- Ru(0001) at a terrace loading of 4.0 F/nm², etch step *RuF + *F → RuF2(g) (the Ru is an adatom, and takes F from the terrace), 1.01 nm² slab cell: r²SCAN+rVV10 (remark: not checked against measurements) reaction energy excluding product desorption 0.33 eV, reaction energy, final state the adsorbed product in its most stable form found 0.10 eV
- Mo(CH3)F4* dissociation into MoF4* and CH3* on Mo(110): RPBE//rev-vdW-DF2 (remark: this method puts whole depositions too far uphill) reaction energy with each species adsorbed separately -0.69 eV